First-principles data

Calculations on a Ga-for-Ge substitution (Ga_Ge) in SrMg6Ge2 (No. 123) (1 in 8) with DFT (PBEsol) yield an energy of substitution of 0.2 eV.
With optB88-vdW, we obtain for an In-for-Si substitution (In_Si) in Sc3Zn4Si2 (No. 157) (1 in 6) (remark: doubtful: it includes the strain energy of another functional's geometry) an energy of substitution of 1.0 eV.